free-standing (110) slab of monoclinic (P21/c) HfO2 with 5 cation layers, unpassivated
functional: LDA on r²SCAN+rVV10 geometries
remark: not checked against measurements
surface energy σ (mean of both faces): 2.0 J m-2
total energy relative to the bulk m-phase (P21/c): 936.8 meV per cation
absolute vacuum-level difference between the two surfaces: 0.05 eV

free-standing (-111) slab of monoclinic (P21/c) ZrO2 with 5 cation layers, adsorbate density 4 HF/44 Å² on each face
functional: PBEsol on r²SCAN+rVV10 geometries
remark: not checked against measurements
surface energy σ (mean of both faces, relative to the crystal and free HF at 0 K): -1.0 J m-2
formation energy relative to monoclinic P21/c bulk and gas-phase HF at 0 K: -276.5 meV per cation
mean HF uptake energy per molecule, relative to the adsorbate-free film (negative if downhill): -1.441 eV